## monoclinic ordered Bi2S0.5Te2Se0.5 (Cm, no. 8)
HSE06+D3 results
energy of mixing ΔE_mix (reference states: Bi4STe5 and Bi4SSe5, both in space group Cm): -5.994 meV per atom